Simulation summary

| Formula | Space group | Functional | Result |
|---|---|---|---|
| hemimorphite (Zn4Si2O7(OH)2·H2O) | - | r2SCAN meta-GGA | elastic constant (C11) 116 GPa; elastic constant (C12) 87.0 GPa; elastic constant (C13) 56.6 GPa; elastic constant (C22) 150 GPa; elastic constant (C23) 57.7 GPa; elastic constant (C33) 119 GPa |
| NiMnCr2O6 | R3 | r²SCAN+U and HSE06 | elastic constant (C11) 382 GPa; elastic constant (C12) 156 GPa; elastic constant (C13) 150 GPa; elastic constant (C33) 344 GPa; elastic constant (C44) 134 GPa; elastic constant (C14) -5.1 GPa |
| Ba3B2N4 (barium nitridoborate) | P2_12_12_1 | r2SCAN meta-GGA | elastic constant (C44) 15.6 GPa; elastic constant (C55) 34.9 GPa; elastic constant (C66) 23.7 GPa |
| C4H5LiO6 (lithium hydrogen tartrate) | P2_1 | r²SCAN+rVV10 and r²SCAN | elastic constant (C44) 10.6 GPa; elastic constant (C55) 27.8 GPa; elastic constant (C66) 8.3 GPa; elastic constant (C15) -5.7 GPa; elastic constant (C25) -5.4 GPa; elastic constant (C35) 20.7 GPa |
| La2YB10O19 | C2 | DFT (PBEsol) | elastic constant (C44) 33.3 GPa; elastic constant (C55) 65.4 GPa; elastic constant (C66) 82.0 GPa; elastic constant (C15) 9.2 GPa; elastic constant (C25) 9.0 GPa; elastic constant (C35) 29.9 GPa |
| NiCo4VS8 | R3m | r²SCAN+U and HSE06 | elastic constant (C46) 3.3 GPa |
| BaCu2V2O8 | I-42d | r²SCAN and HSE06 | elastic constant (C11) 102 GPa; elastic constant (C12) 37.3 GPa; elastic constant (C13) 46.1 GPa; elastic constant (C33) 145 GPa; elastic constant (C44) 48.5 GPa; elastic constant (C66) 29.1 GPa |
| Zr2Pt2AlBi | I-42d | r2SCAN meta-GGA | elastic constant (C11) 208 GPa; elastic constant (C12) 101 GPa; elastic constant (C13) 97.5 GPa; elastic constant (C33) 207 GPa; elastic constant (C44) 67.5 GPa; elastic constant (C66) 66.8 GPa |